Simulation summary

G₀W₀@r2SCAN (with r2SCAN's spin-orbit coupling added) gives Ba₈AuSb₅ [I-4] a theoretical lowest direct G₀W₀ quasiparticle gap including SOC of 1.19 eV and a theoretical Eg,dir − Eg (G0W0+SOC) of 0.17 eV. G₀W₀@r2SCAN (with r2SCAN's spin-orbit coupling added) gives MgAl₂GeN₄ [Pmn2₁] a theoretical lowest direct G₀W₀ quasiparticle gap including SOC of 5.48 eV and a theoretical Eg,dir − Eg (G0W0+SOC) of 0.00 eV. G₀W₀@r2SCAN gives BeNi₇C₃₂O₃₂ [R3] a theoretical lowest direct G₀W₀ quasiparticle gap including SOC of 3.81 eV and a theoretical Eg,dir − Eg (G0W0+SOC) of 0.00 eV. G₀W₀@r2SCAN (with r2SCAN's spin-orbit coupling added) predicts that PdSe (palladium(II) selenide) [P4₂/mbc] has a theoretical lowest direct G₀W₀ quasiparticle gap including SOC of 0.79 eV and a theoretical Eg,dir − Eg (G0W0+SOC) of 0.12 eV.